Calculations on F_O-N_O in cubic In2O3 (charge 0) with DFT-r2SCAN yield a Bader atomic charge at a single In site (distance to defect centre: 1.7 Å) of 1.86 e, a Bader atomic charge at a single In site (distance to defect centre: 1.8 Å) of 1.84 e, a q_Bader(O) averaged over 2 atoms 2.8 Å from the defect center of -1.29 e, a Bader atomic charge at a single O site (distance to defect centre: 3.0 Å) of -1.29 e, a q_Bader(In) averaged over 2 atoms 3.1 Å from the defect center of 1.87 e and a q_Bader(O) averaged over 3 atoms 3.2 Å from the defect center of -1.28 e.
With DFT-r2SCAN, we obtain for Ti_Ga in ZnGaInO4 [P2/m] (Ga and Zn ordered in rows, charge +1) a Bader atomic charge at a single In site (distance to defect centre: 3.6 Å) of 1.94 e and a q_Bader(O) averaged over 2 atoms 3.9 Å from the defect center of -1.30 e.